Computed values

Q: What does vdW-DF-cx give for the (11-20) surface of HfSiC2 (R3m) (9.9 Å film)?
A: The calculated band gap is 0.77 eV.

Q: What does HSEsol give for AlY2ScO6(11-20) (P-6m2) (3.5 Å thin film)?
A: The calculated band gap is 4.99 eV.

Q: What does PBE give for SnKCsCl6(110) (F-43m) (3.7 Å thin film)?
A: The calculated band gap is 2.99 eV.

Task: estimate the HSE06 result for SnPbSTe(11-20) (R3m) (4.3 Å thin film).
Answer: calculated band gap 1.77 eV

Q: What does PBE+D3(BJ) give for a two-dimensional (2D) nanosheet of 4Hc-TaSe2 (3 ML)?
A: The calculated band gap is 0.00 eV.
Experiment gives bulk TaSe2 (phase not stated) a band gap of 0 eV (a metal, no gap).

Task: estimate the r2SCAN result for ZrO2(001) (Pnma) (4.8 Å thin film).
Answer: calculated band gap 3.87 eV
As measured, bulk ZrO2 (phase not stated) has a band gap of 5.8 eV.

Task: estimate the HSE06 result for SnSi2O6 (C2).
Answer: calculated band gap 5.09 eV

Q: What does GLLB-SC give for the (110) face of orthorhombic tridymite (SiO2) (C222_1) (8.7 Å thin film)?
A: The calculated band gap is 9.25 eV.
In the lab, bulk SiO2 (α-quartz, P3121) shows a band gap of 8.9 eV.